First-principles data

At the LDA level, Al2 B1 P3 in No. 156 (biaxially strained by -2.4% in the (0001) plane, cell otherwise fixed) shows a theoretical band gap of 0.52 eV.
According to HSE06@PBE, CaC2-I in I4/mmm has a theoretical Eg^dir of 3.759 eV.